Simulation summary

r2SCAN+rVV10 predicts that Mg2PdO4 (magnesium palladium oxide) in Imma has an elastic shear modulus of 63 GPa and a Young's modulus of 167 GPa. r2SCAN+U gives Ti3O4 (titanium oxide) in P1 an elastic shear modulus of 81 GPa and a Young's modulus of 204 GPa.